Within DFT-LDA, GaN (wurtzite), Be content 16.7% and Hf content 16.7% of cation sites (zero pressure, one Ga32Be8Hf8N48 SQS, single-domain state) (remark: the same calculation in r2SCAN+rVV10 missed its lab check) is found to have a d33 of 11.4 pm/V, a d31 of -4.6 pm/V, a d15 of -2.7 pm/V and a piezoelectric strain coefficient d33,f of a laterally clamped film, along c of 7.26 pm/V. Y- and Cl-doped o-Hf0.5Zr0.5O2 (Pca2₁), Y on 6.25% of cation sites and Cl on 3.12% of anion sites (fully relaxed (zero stress), one Hf15Zr15Y2O62Cl2 SQS realization, single ferroelectric domain, Voigt axes 1 ∥ long lattice vector and 3 ∥ P counted from fluorite) was studied in r²SCAN+rVV10 (remark: not checked against measurements), where its d33 equals -2.9 pm/V, its d31 equals -2.4 pm/V, its d32 equals -2.9 pm/V, its d15 equals -2.6 pm/V, its d24 equals 6.7 pm/V and its piezoelectric strain coefficient d33,f of a laterally clamped film, along c equals -4.56 pm/V.